DFT results

At the r2SCAN+rVV10 level, the (001) surface of Y4InS2 (space group Cmcm) (ending in YIn over Y and, on the other side, ending in Y over S, Y and S) shows a mean surface energy of 1.30 J/m² and a mean tensile surface stress averaged over directions of 1.1 N/m. According to DFT-HSE06, substitutional lanthanum on the zirconium site paired with substitutional germanium on the zirconium site (La_Zr–Ge_Zr) in baddeleyite (ZrO2) (remark: the host may rearrange around La_Zr(+1)) has a binding energy (positive if they attract) (Ge_Zr(+1) + La_Zr(+1) → Ge_Zr–La_Zr(+2)) of 0.61 eV. According to r2SCAN with HSE06 band edges, the silicon vacancy (V_Si) in wollastonite (CaSiO3) (space group P-1) (Wyckoff position 2i (0.23, 0.55, 0.32), at the chemical potential limit that most favours the defect) (remark: further charges may be stable) has a formation energy with Fermi level at valence band top (charge -4) of 21.39 eV. At the DFT-r2SCAN level, body-centered cubic Ba(100) (top layer Ba, then Ba) shows a work function of 2.3 eV. As measured, Ba (Im-3m) has a work function of 2.52 eV (approximate, photoelectric threshold). According to DD-RSH-CAM, interstitial thorium (Th_i) in thorium chloride (ThCl4) (space group I41/amd) (remark: further charges may be stable; From another starting structure this defect rearranged the whole cell, so a lower form exists, its energies are upper limits, and its levels may be wrong) has a transition level above valence band (+1/-1) of 5.43 eV, a transition level below conduction band (+1/-1) of 1.34 eV, a transition level above valence band (-1/-2) of 6.21 eV and a transition level below conduction band (-1/-2) of 0.56 eV. According to DFT-r2SCAN, the (100) surface of TiVP (space group Pnma) (ending in half a plane of P over V) has a tensile surface stress averaged over directions of 2.7 N/m. According to DFT-r2SCAN, the (100) surface of SrY2O4 (space group Cmcm) (ending in SrY2O4 over SrY2O4, from the bulk band edges) has an electron affinity of 1.8 eV. According to DFT-HSE06, the (101) surface of lithium uranium oxide (Li4UO5) (space group I4/m) (top layer O, then Li, O and U, from the bulk band edges) has an electron affinity of 2.4 eV. According to RPA+ on r2SCAN's orbitals, Zr_i diffusion in zinc selenide (ZnSe) (2+ charge state, unpaired electrons: 2) (remark: The search reached its limit of time before it had tried every likely hop, so a lower path is likelier than usual; If the spin changes on the way, to 0 unpaired electrons, the barrier in r2SCAN could be as low as 0.74 eV; If the spin changes on the way, to 0 unpaired electrons, the barrier in HSE06 could be as low as 0.90 eV; this method missed its lab check) has a migration barrier (in all three dimensions) of 1.44 eV. At the r2SCAN+rVV10 with HSE06 band edges level, substitutional fluorine on the oxygen site (F_O) in PdSe2O5 (space group C2/c) (8f position, fractional coordinates 0.13, 0.23, 0.13, with the compound's decomposition products as reservoirs) shows a formation energy with Fermi level in mid gap of 1.20 eV. At the r2SCAN with HSE06 band edges level, substitutional magnesium on the aluminum site (Mg_Al) in ordered Sr2.5Ca0.5AlO4F (space group Fmm2) (remark: further charges may be stable) shows a zero phonon line (electron capture at charge 0) of 4.57 eV, a relaxation energy (electron capture at charge 0) of 1.41 eV, a mean phonon energy (electron capture at charge 0) of 53 meV, a lower bound on the Huang Rhys factor (electron capture at charge 0) of 26.5, a classical barrier to nonradiative capture (electron capture at charge 0) of 1.77 eV and an emission peak if radiative (electron capture at charge 0) of 3.16 eV. According to DFT-r2SCAN, the neutral fluorine vacancy (V_F) in strontium niobium fluoride (SrNbF7) (space group P21/m) (Wyckoff position 2e at (0.17, 0.25, 0.95), F-rich limit) has a unrelaxed formation energy of 5.37 eV and a change of net moment of 1 μB.